Calculated properties

- ReAg8 (#139), in the RePt8 lattice: optB86b-vdW+SOC N(E) within ~0.2 eV of EF 0.652 states/eV per atom, max. atomic spin moment ms 0.521 Bohr magnetons, maximum absolute local orbital moment 0.210 Bohr magnetons
- Sr2NbO4 (I4/mmm), on the lattice of Ba2NbO4: HSE (remark: without LO-TO splitting) highest-frequency Γ mode without LO–TO splitting 519 cm^-1
- VFeCoGa (F-43m): r²SCAN (remark: doubtful) lowest optical phonon frequency at Γ (imaginary shown as negative) 217.7 cm^-1
- Y2SbO2 (I4/mmm): r²SCAN ΔHf -2.99 eV/atom
- ZnIn3PTe2Se2 (#1): HSE cell volume per atom 29.9 Å³ per atom
- ZrNbC (#189): r²SCAN ΔHf -0.16 eV/atom
- C2GeSi9 (#156): r²SCAN N(E) within ~0.4 eV of EF 0.091 states/eV per atom
- Sr3CaRh6Zn2 (#160): PET-OMat-S (machine-learned potential) VRH shear modulus G 34.87 GPa, VRH-averaged elastic modulus E 92.57 GPa, highest Gamma-point phonon wavenumber of the calculated cell 211.7 cm^-1, mixing energy relative to Sr2Rh3Zn and Ca2Rh3Zn in the R-3m structure 4.123 meV/atom, Poisson's ratio (Hill) 0.327, longitudinal acoustic velocity (polycrystalline average) 4.247 km/s
- CdPt2In (#25): r²SCAN lowest optical phonon frequency at Γ (imaginary shown as negative) 21.45 cm^-1
- BaGeAs2O8 (#12), (001)-plane biaxial strain: -1%: r²SCAN (remark: doubtful: two programs disagree under PBEsol) ⟨dNN⟩ 1.784 Å
- Hf2ZrNi (#123): GGA-PBEsol bulk resistivity at room temperature 34.6 μΩ-cm
- HfZr3CN3 (#156): r²SCAN cell volume per atom 12.2 Å³ per atom